{"formula": "Ba2NiWO6", "sg": "Fm-3m", "xc": "rev-vdW-DF2", "remark": "in its own antiferromagnetic order", "total magnetic moment per atom [μ_B/atom]": 0.00}